Simulation summary

Formula; Symmetry; Functional; Enthalpy of formation [eV/atom]
rhombohedral lithium scandium selenide (LiScSe₂); R3̄m; r²SCAN; -1.8